Calculated properties

K2Cu(SeO4)2·6H2O Tutton's salt
functional: r2SCAN shifted to the HSE06 gap
index of refraction at 25° to the a-axis for a wavelength of 589 nm: 1.51
refractive index at 589 nm for light polarized along b: 1.51
principal refractive index at 589 nm (axis inclined 12° to c): 1.52

Mg3Ti2O7 (Cmc21, #36)
functional: r2SCAN meta-GGA
VB1–VB2 splitting: 0.07 eV

SrY2PtO5 (P4/mbm, #127)
functional: r2SCAN shifted to the HSE06 gap
n(E ⊥ c) at 589 nm: 2.18
refractive index for 589 nm light polarised parallel to the c-axis: 2.24

Mg2Ir5ZnP2 (P4/mbm, #127)
functional: r2SCAN meta-GGA
Mg-site Vzz: 0.79 ×10²¹ V/m²
electric field gradient asymmetry η at the magnesium nucleus: 0.33
size of the Mg NMR quadrupolar coupling CQ: 3.79 MHz
position of the highest-frequency peak in the magnesium NQR spectrum: 1.11 MHz
Zn-site Vzz: 0.52 ×10²¹ V/m²
electric field gradient asymmetry η at the zinc nucleus: 0.00

SrCa12 (I4/mmm)
functional: r2SCAN meta-GGA
mean atoms-in-molecules (AIM) basin volume for Sr: 33.4 Å3
mean atoms-in-molecules (AIM) basin volume for Ca: 38.6 Å3

CsAuI2Cl (I4/mmm, #139)
functional: r2SCAN+rVV10
size of the I NMR quadrupolar coupling CQ: 1373 MHz
position of the highest-frequency peak in the iodine NQR spectrum: 412 MHz
Cl-site Vzz: 20.4 ×10²¹ V/m²
electric field gradient asymmetry η at the chlorine nucleus: 0.00
size of the Cl NMR quadrupolar coupling CQ: 40.4 MHz
position of the highest-frequency peak in the chlorine NQR spectrum: 20.2 MHz

ordered Cs1.5K0.5Se (P-4m2, #115)
functional: r2SCAN+rVV10 shifted to the HSE06 gap
n(E ⊥ c) at 589 nm: 1.97
refractive index for 589 nm light polarised parallel to the c-axis: 1.98

SrFeGe3 (I4mm, #107)
functional: r2SCAN meta-GGA
formation energy from the elements: -0.22 eV per atom

Sr2Zn2Ge (C2/m, #12)
functional: r2SCAN meta-GGA
imaginary part of the interband dielectric function at 0.5 eV: 36
imaginary part of the interband dielectric function at 0.75 eV: 22
imaginary part of the interband dielectric function at 1 eV: 17
imaginary part of the interband dielectric function at 1.25 eV: 21
imaginary part of the interband dielectric function at 1.5 eV: 20
imaginary part of the interband dielectric function at 2 eV: 14

Fr3Sr2F7 (I4/mmm)
functional: r2SCAN meta-GGA
effective mass of electrons: 0.44 mₑ

C30H44P2PtS2 (P-1, #2)
functional: HSE06 hybrid DFT
calculated smallest valence-to-conduction band separation at the same k-point: 3.62 eV
calculated band-gap energy (incl. SOC): 3.58 eV
calculated Eg^dir (with SOC): 3.60 eV

Y2SbO2 (I4/mmm), 121Sb Mössbauer spectrum
functional: r2SCAN meta-GGA
isomer shift (IS) at the Sb site relative to InSb: -0.49 mm/s
electric quadrupole interaction parameter eQV_zz for antimony: 16.39 mm/s
Sb-site Vzz: -37.4 ×10²¹ V/m²
electric field gradient asymmetry η at the antimony nucleus: 0.00

CuAl(SO4)2Cl·14H2O (P-1)
functional: r2SCAN+rVV10 shifted to the HSE06 gap
long-wavelength limit of the optical refractive index n∞: 1.45
ε∞: 2.11
optical constant n at 589 nm: 1.46
optical birefringence (λ → ∞): 0.031
589 nm birefringence: 0.032
Abbe number: 100
observed: refractive index = 1.482 (aubertite, at 589 nm, biaxial)

Sr3Pd2Sb3 (Cmcm, #63)
functional: r2SCAN+rVV10
L*: 69
CIE a*: 5
color parameter b*: 1
chroma in the CIE L*a*b* colour space: 5

La2NIBr2 (C2/m, #12)
functional: r2SCAN+rVV10
VB1–VB2 splitting: 0.18 eV

TmAgSn (P-62m, #189)
functional: r2SCAN meta-GGA
reflectance (λ = 450 nm): 51 %
reflectance (λ = 550 nm): 50 %
reflectance (λ = 633 nm): 48 %
reflectance (λ = 650 nm): 48 %

PaFe2B6 (Immm, #71)
functional: r2SCAN meta-GGA
saturation magnetization: 0.42 T
spin polarization at the Fermi level: -9 %

LTO Nd2NiO4
functional: r2SCAN+U
remark: 4f levels left out
distance to the convex hull: 28 meV/atom
volumetric mass density: 7.44 g/cm³
non-4f contribution to the total magnetic moment: 0.00 μB per formula unit

LaAuSn (P63/mmc)
functional: r2SCAN meta-GGA
calculated band gap Eg: 0.00 eV

Mn2Se3 (P-3m1, #164)
functional: HSE06 hybrid DFT
calculated band gap Eg: 0.00 eV

C9H10NO9Tb (P-1, #2)
functional: r2SCAN+rVV10 shifted to the HSE06 gap
long-wavelength limit of the optical refractive index n∞: 1.70
ε∞: 2.90
optical constant n at 589 nm: 1.75
optical birefringence (λ → ∞): 0.244
589 nm birefringence: 0.289
Abbe number: 21

BaSr2SnO (P4/mmm)
functional: r2SCAN+rVV10
stiffness coefficient c11: 88.6 GPa
stiffness coefficient c12: 31.9 GPa
stiffness coefficient c13: 21.1 GPa
stiffness coefficient c33: 101 GPa
stiffness coefficient c44: 32.1 GPa
stiffness coefficient c66: 48.7 GPa

BaAgP (P63/mmc, #194)
functional: r2SCAN+rVV10
shear modulus of elasticity: 37.5 GPa
E: 92.7 GPa
Poisson ratio: 0.24
volumetric mass density: 5.95 g/cm³
bulk modulus under hydrostatic loading: 57.5 GPa
elastic anisotropy (universal index): 0.17

Ca2Pd5Sn (I4mm, #107)
functional: r2SCAN meta-GGA
3d-projected local density of states at the Fermi level per eV per calcium atom: 0.079
4d-projected local density of states at the Fermi level per eV per palladium atom: 0.19
5s-projected local density of states at the Fermi level per eV per tin atom: 0.031
5p-projected local density of states at the Fermi level per eV per tin atom: 0.41

La2Al3Ge (R-3m, #166)
functional: r2SCAN meta-GGA
average net Bader charge per La atom: 1.13 e
average net Bader charge per Al atom: -0.25 e
average net Bader charge per Ge atom: -1.51 e

BaSiN2 (Pnma)
functional: r2SCAN with spin–orbit coupling
valence-band spin splitting: 0.00 meV
linear spin-splitting coefficient for holes: 0.00 eV Å
spin-splitting energy ΔE (CB): 0.00 meV
k-linear conduction-band spin-splitting coefficient: 0.00 eV Å

Cs3O(NO2) (I4cm, #108)
functional: r2SCAN meta-GGA
effective mass of electrons: 20.00 mₑ

Hf5VN6 (C2/m, #12)
functional: r2SCAN meta-GGA
atomic volume: 11.3 Å3/atom

C2H3CuN4 (P21/c, #14)
functional: r2SCAN+rVV10
stiffness coefficient c44: 28.4 GPa
stiffness coefficient c55: 4.5 GPa
stiffness coefficient c66: 9.3 GPa
stiffness coefficient c15: 1.9 GPa
stiffness coefficient c25: -2.4 GPa
stiffness coefficient c35: -9.0 GPa

Ba3UTe7 (Imm2, #44)
functional: r2SCAN+rVV10
magnetic moment: 0.18 Bohr magnetons per atom

NaZn(OH)3·3H2O (P-1, #2)
functional: r2SCAN+rVV10
atomic volume: 8.3 Å3/atom

V3MoRh2 (Cmmm, #65)
functional: r2SCAN meta-GGA
ħω_p: 3.31 eV
Fermi-surface rms average of vF: 2.23 ×10⁵ m/s
figure of merit ρ0λ: 12.1 ×10⁻¹⁶ Ω m²
smallest principal plasma frequency: 3.22 eV
largest principal plasma frequency: 3.48 eV
resistivity scaling figure of merit ρλ for the best axis: 11.1 ×10⁻¹⁶ Ω m²